{"compound": "pristine W(110)", "system": "reaction C5H13O2Si* + H2O → C5H14O2Si + OH* at a full inhibitor layer of trimethoxy(propyl)silane (bound by Si(nPr)(OMe)3 → SiC5H13O2* + CH2O* + ½ H2; 2.0 per nm²), 1.48 nm² supercell, gas pressure 10 Pa", "method": "transition-state theory on optB88-vdW//r2SCAN+rVV10", "remark": "r2SCAN+rVV10 missed its lab check on layers' densities and losses; a higher saddle may lie on the way; the loss may only thin the layer; the reference surface relaxed to a lower form", "log10(net TOF / s⁻¹) at 150 °C, without competing reactions": 1.0, "log10(net TOF / s⁻¹) at 250 °C, without competing reactions": 1.2, "log10(net TOF / s⁻¹) at 350 °C, without competing reactions": 1.2, "log10(net TOF / s⁻¹) at 450 °C, without competing reactions": 1.2}
{"compound": "amorphous SiO2 with 4.1 Si-CH3 groups/nm²", "system": "reaction MoCl5 → MoCl4* + Cl* (opening one of the surface's Si-O bonds), 1.45 nm² supercell, gas pressure 10 Pa", "method": "transition-state theory on rev-vdW-DF2//r2SCAN+rVV10", "remark": "this method missed its lab check on sticking probabilities; may include the release of crowding strain; one patch of a glass that a learned potential made; the product can fall back, so it assumes a further step that takes 1 s; the slab may have a lower form; with estimated vibrations", "log10(net TOF / s⁻¹) at 150 °C, without competing reactions": -28.1, "log10(net TOF / s⁻¹) at 250 °C, without competing reactions": -25.2, "log10(net TOF / s⁻¹) at 350 °C, without competing reactions": -23.1, "log10(net TOF / s⁻¹) at 450 °C, without competing reactions": -21.6}
{"compound": "pristine Cu(111)", "system": "reaction RuO4 → RuO3* + O* at a full inhibitor layer of 2,2,6,6-tetramethyl-3,5-heptanedione (enol) (bound by Hthd → C11H19O2* + ½ H2; 1.3 per nm²), less one molecule per cell,, 1.48 nm² supercell, gas pressure 10 Pa", "method": "transition-state theory on rev-vdW-DF2//r2SCAN+rVV10", "remark": "not checked against measurements; the inhibitors move aside, over an unknown barrier; the product can fall back, so it assumes a further step that takes 1 s; with estimated vibrations", "log10(net TOF / s⁻¹) at 150 °C, without competing reactions": -7.0, "log10(net TOF / s⁻¹) at 250 °C, without competing reactions": -5.5, "log10(net TOF / s⁻¹) at 350 °C, without competing reactions": -4.5}
{"compound": "amorphous Si3N4 surface with 4.3 NH2 nm⁻² and 4.3 NH nm⁻²", "system": "reaction NH2* + Hhfac → hfac* + NH3 (Hhfac = hexafluoroacetylacetone (enol)), 1.16 nm² supercell, gas pressure 10 Pa", "method": "transition-state theory on HSE06-D3(BJ)//r2SCAN+rVV10", "remark": "r2SCAN+rVV10 missed its lab check on sticking probabilities; a lower path may exist; its edge-sharing tetrahedra may be unusually reactive; one patch of a glass that a learned potential made; the slab has a lower form", "log10(net TOF / s⁻¹) at 150 °C, without competing reactions": -2.8, "log10(net TOF / s⁻¹) at 250 °C, without competing reactions": -2.6, "log10(net TOF / s⁻¹) at 350 °C, without competing reactions": -2.4, "log10(net TOF / s⁻¹) at 450 °C, without competing reactions": -2.2}